Calculated properties

MgAg4Al2 [R-3m]; r2SCAN meta-GGA; optical absorption per unit volume of a small spherical particle in water between 400 and 700 nm: 15 μm²/μm³; optical absorption per unit volume of a small spherical particle in water between 700 and 1350 nm: 3.2 μm²/μm³
Al3Cu4Mg2 [Cmce]; r2SCAN meta-GGA; optical absorption per unit volume of a small spherical particle in water between 400 and 700 nm: 14 μm²/μm³; optical absorption per unit volume of a small spherical particle in water between 700 and 1350 nm: 3.0 μm²/μm³
Chevrel phase Mo6HoSe8; r2SCAN meta-GGA; optical absorption per unit volume of a small spherical particle in water between 400 and 700 nm: 6.9 μm²/μm³; optical absorption per unit volume of a small spherical particle in water between 700 and 1350 nm: 1.4 μm²/μm³
Ti3PN2 [P6_3/mmc]; r2SCAN meta-GGA; optical absorption per unit volume of a small spherical particle in water between 400 and 700 nm: 24 μm²/μm³; optical absorption per unit volume of a small spherical particle in water between 700 and 1350 nm: 2.8 μm²/μm³
HfZrCoRh [F-43m]; r2SCAN meta-GGA; optical absorption per unit volume of a small spherical particle in water between 400 and 700 nm: 14 μm²/μm³; optical absorption per unit volume of a small spherical particle in water between 700 and 1350 nm: 7.2 μm²/μm³
SnGa5In6 [C2/m]; r2SCAN meta-GGA; optical absorption per unit volume of a small spherical particle in water between 400 and 700 nm: 5.2 μm²/μm³; optical absorption per unit volume of a small spherical particle in water between 700 and 1350 nm: 1.5 μm²/μm³
Cu10HfCa [Pmmm]; r2SCAN meta-GGA; optical absorption per unit volume of a small spherical particle in water between 400 and 700 nm: 25 μm²/μm³; optical absorption per unit volume of a small spherical particle in water between 700 and 1350 nm: 3.4 μm²/μm³
Cu4HfSc2Ge4 [Immm]; r2SCAN meta-GGA; optical absorption per unit volume of a small spherical particle in water between 400 and 700 nm: 11 μm²/μm³; optical absorption per unit volume of a small spherical particle in water between 700 and 1350 nm: 5.5 μm²/μm³
MoPa2Si2 [P4/mbm]; r2SCAN meta-GGA; optical absorption per unit volume of a small spherical particle in water between 400 and 700 nm: 12 μm²/μm³; optical absorption per unit volume of a small spherical particle in water between 700 and 1350 nm: 4.2 μm²/μm³
Sr2Cu2SbP [P-6m2]; r2SCAN meta-GGA; optical absorption per unit volume of a small spherical particle in water between 400 and 700 nm: 11 μm²/μm³; optical absorption per unit volume of a small spherical particle in water between 700 and 1350 nm: 0.44 μm²/μm³
RuSbTe [Pmn2_1]; r2SCAN meta-GGA; optical absorption per unit volume of a small spherical particle in water between 400 and 700 nm: 6.5 μm²/μm³; optical absorption per unit volume of a small spherical particle in water between 700 and 1350 nm: 3.0 μm²/μm³
Sn4Pd4Ba3 [Immm]; r2SCAN meta-GGA; optical absorption per unit volume of a small spherical particle in water between 400 and 700 nm: 35 μm²/μm³; optical absorption per unit volume of a small spherical particle in water between 700 and 1350 nm: 6.1 μm²/μm³
CoFeScP2 [I-4m2]; r2SCAN meta-GGA; optical absorption per unit volume of a small spherical particle in water between 400 and 700 nm: 15 μm²/μm³; optical absorption per unit volume of a small spherical particle in water between 700 and 1350 nm: 6.4 μm²/μm³
SnCoAs [P2_1/c]; r2SCAN meta-GGA; optical absorption per unit volume of a small spherical particle in water between 400 and 700 nm: 9.4 μm²/μm³; optical absorption per unit volume of a small spherical particle in water between 700 and 1350 nm: 4.5 μm²/μm³
NbZrYN3 [P2_1/m]; r2SCAN meta-GGA; optical absorption per unit volume of a small spherical particle in water between 400 and 700 nm: 12 μm²/μm³; optical absorption per unit volume of a small spherical particle in water between 700 and 1350 nm: 8.2 μm²/μm³
Pt4YLaGe4 [P4mm]; r2SCAN meta-GGA; optical absorption per unit volume of a small spherical particle in water between 400 and 700 nm: 21 μm²/μm³; optical absorption per unit volume of a small spherical particle in water between 700 and 1350 nm: 6.6 μm²/μm³
NiYSi3 [Cmmm]; r2SCAN meta-GGA; optical absorption per unit volume of a small spherical particle in water between 400 and 700 nm: 12 μm²/μm³; optical absorption per unit volume of a small spherical particle in water between 700 and 1350 nm: 5.4 μm²/μm³
NiAgSn2 [P-3m1]; r2SCAN meta-GGA; optical absorption per unit volume of a small spherical particle in water between 400 and 700 nm: 15 μm²/μm³; optical absorption per unit volume of a small spherical particle in water between 700 and 1350 nm: 4.4 μm²/μm³
Sc2NiSn2 [C2/m]; r2SCAN meta-GGA; optical absorption per unit volume of a small spherical particle in water between 400 and 700 nm: 15 μm²/μm³; optical absorption per unit volume of a small spherical particle in water between 700 and 1350 nm: 6.2 μm²/μm³
Al2Rh3Sc [P4/mmm]; r2SCAN meta-GGA; optical absorption per unit volume of a small spherical particle in water between 400 and 700 nm: 17 μm²/μm³; optical absorption per unit volume of a small spherical particle in water between 700 and 1350 nm: 6.0 μm²/μm³
Mg2ScLa [P4/mmm]; r2SCAN meta-GGA; optical absorption per unit volume of a small spherical particle in water between 400 and 700 nm: 25 μm²/μm³; optical absorption per unit volume of a small spherical particle in water between 700 and 1350 nm: 5.2 μm²/μm³
Nb5Ge2Sb [I4/mcm]; r2SCAN meta-GGA; optical absorption per unit volume of a small spherical particle in water between 400 and 700 nm: 15 μm²/μm³; optical absorption per unit volume of a small spherical particle in water between 700 and 1350 nm: 5.9 μm²/μm³
Ga4Ir3MgCa2 [P-4m2]; r2SCAN meta-GGA; optical absorption per unit volume of a small spherical particle in water between 400 and 700 nm: 20 μm²/μm³; optical absorption per unit volume of a small spherical particle in water between 700 and 1350 nm: 4.6 μm²/μm³
BiLa3NSe [P2_1/m]; r2SCAN+rVV10; optical absorption per unit volume of a small spherical particle in water between 400 and 700 nm: 12 μm²/μm³; optical absorption per unit volume of a small spherical particle in water between 700 and 1350 nm: 6.7 μm²/μm³
NiFeTa4 [I422]; r2SCAN meta-GGA; optical absorption per unit volume of a small spherical particle in water between 400 and 700 nm: 11 μm²/μm³; optical absorption per unit volume of a small spherical particle in water between 700 and 1350 nm: 3.8 μm²/μm³
AgRuSc2 [P4/mmm]; r2SCAN meta-GGA; optical absorption per unit volume of a small spherical particle in water between 400 and 700 nm: 19 μm²/μm³; optical absorption per unit volume of a small spherical particle in water between 700 and 1350 nm: 5.7 μm²/μm³
Ga2Zr2Mg [P4/mbm]; r2SCAN meta-GGA; optical absorption per unit volume of a small spherical particle in water between 400 and 700 nm: 16 μm²/μm³; optical absorption per unit volume of a small spherical particle in water between 700 and 1350 nm: 4.1 μm²/μm³
NiHf2 [C2/m]; r2SCAN meta-GGA; optical absorption per unit volume of a small spherical particle in water between 400 and 700 nm: 15 μm²/μm³; optical absorption per unit volume of a small spherical particle in water between 700 and 1350 nm: 4.2 μm²/μm³
CuPt9Sb2 [P4/mmm]; r2SCAN meta-GGA; optical absorption per unit volume of a small spherical particle in water between 400 and 700 nm: 9.6 μm²/μm³; optical absorption per unit volume of a small spherical particle in water between 700 and 1350 nm: 2.5 μm²/μm³
Sn2Cu5Sc [P4/mmm]; r2SCAN meta-GGA; optical absorption per unit volume of a small spherical particle in water between 400 and 700 nm: 15 μm²/μm³; optical absorption per unit volume of a small spherical particle in water between 700 and 1350 nm: 4.1 μm²/μm³
fcc yttrium [Fm-3m]; r2SCAN meta-GGA; optical absorption per unit volume of a small spherical particle in water between 400 and 700 nm: 23 μm²/μm³; optical absorption per unit volume of a small spherical particle in water between 700 and 1350 nm: 6.4 μm²/μm³
Y5Sn2Si2 [Cmce]; r2SCAN meta-GGA; optical absorption per unit volume of a small spherical particle in water between 400 and 700 nm: 17 μm²/μm³; optical absorption per unit volume of a small spherical particle in water between 700 and 1350 nm: 6.6 μm²/μm³